First-principles data

CdPbSSe (R3m, No. 160) by r²SCAN (remark: doubtful: it includes the strain energy of another functional's geometry) => formation enthalpy -0.7 eV per atom
Li2SnF6 (P-31m) by RPBE => formation enthalpy -2.7 eV per atom
Al2NiTi3ZrHf2 (Pm, No. 6) by PBEsol => formation enthalpy -0.3 eV per atom
ordered Sn0.25Si0.25Ge0.5 (R3m, No. 160) by WC => formation enthalpy 0.1 eV per atom
ordered W0.5Mo0.5O3 (Pmc21, No. 26), 2D form, number of layers: 1 by PBEsol (remark: doubtful: it includes the strain energy of another functional's geometry) => formation enthalpy -2.0 eV per atom
Ga3AlTe2Se2 (Cm, No. 8) by PBE+D3(BJ) => formation enthalpy -0.4 eV per atom
AuCuSn2 (Imm2) by r²SCAN (remark: doubtful: it includes the strain energy of another functional's geometry) => formation enthalpy -0.1 eV per atom
Bi4PO4Cl (C2/m) by MACE-MPA-0 (machine-learned potential) => formation enthalpy -1.0 eV per atom
ordered Sn0.5Si0.5O2 (C2221, No. 20) by LDA => formation enthalpy -2.2 eV per atom
Zr2Pb2Se5S (Pm, No. 6) by rev-vdW-DF2 => formation enthalpy -1.0 eV per atom
HfZrCu (I4mm) by PBE (remark: doubtful: it includes the strain energy of another functional's geometry) => formation enthalpy -0.1 eV per atom
AlGa4B3N4As4 (P3m1, No. 156) by PBEsol => formation enthalpy -0.2 eV per atom
elpasolite ScKCs2Cl6 by LDA (remark: doubtful: it includes the strain energy of another functional's geometry) => formation enthalpy -2.3 eV per atom
Ta2GaBiSe8 (P2, No. 3), 2D form, number of layers: 1 by PET-OMAD-S+D3(BJ) (machine-learned potential) => formation enthalpy -0.3 eV per atom
TiTa2C3 (Immm, No. 71) by PBE => formation enthalpy -0.8 eV per atom
GaAlInScO6 (Cm, No. 8) by PBE (remark: doubtful: it includes the strain energy of another functional's geometry) => formation enthalpy -2.4 eV per atom
MoHfCN (P3m1, No. 156) by SevenNet-l3i5 (machine-learned potential) => formation enthalpy -0.6 eV per atom
ordered ZnS0.75Te0.25 (Amm2, No. 38) by PBE => formation enthalpy -0.7 eV per atom
CdMgCa2F8 (Pmm2, No. 25) by PBE => formation enthalpy -3.4 eV per atom
Al2Ga3As2Sb3 (Cm, No. 8) by PBEsol => formation enthalpy -0.2 eV per atom
InAgHf4 (C2/m, No. 12) by PBE => formation enthalpy -0.1 eV per atom
Ga3P2As (P3m1, No. 156) by PBE => formation enthalpy -0.4 eV per atom
B12GeC2 (Cm, No. 8) by PBE (remark: doubtful: it includes the strain energy of another functional's geometry) => formation enthalpy 0.0 eV per atom
NbSiC2 (P3m1, No. 156) by PBE => formation enthalpy 0.0 eV per atom
Cd2LiAg3 (P-3m1, No. 164) by PET-OMat-S (machine-learned potential) => formation enthalpy -0.1 eV per atom
PtSeTe (P3m1, No. 156) by MACE-MPA-0 (machine-learned potential) (remark: doubtful: it includes the strain energy of another functional's geometry) => formation enthalpy -0.4 eV per atom
Fe3CoPdNi (Amm2) by SevenNet-l3i5 (machine-learned potential) => formation enthalpy -0.1 eV per atom
WMoSi4 (P4/mmm) by PET-OMat-S (machine-learned potential) => formation enthalpy -0.4 eV per atom
MoSn2Ti2Se10 (C2, No. 5), 2D form, number of layers: 1 by PET-MAD-S 1.6 (machine-learned potential) (remark: doubtful: it includes the strain energy of another functional's geometry) => formation enthalpy -0.7 eV per atom
Sn7ZnO8 (Pmm2) by SevenNet-l3i5+D3(BJ) (machine-learned potential) => formation enthalpy -1.3 eV per atom
NbTiB4 (Immm, No. 71) by SevenNet-0 (machine-learned potential) => formation enthalpy -0.9 eV per atom
PbSi3C3Sn (Pm, No. 6) by rSCAN (remark: doubtful: it includes the strain energy of another functional's geometry) => formation enthalpy 0.4 eV per atom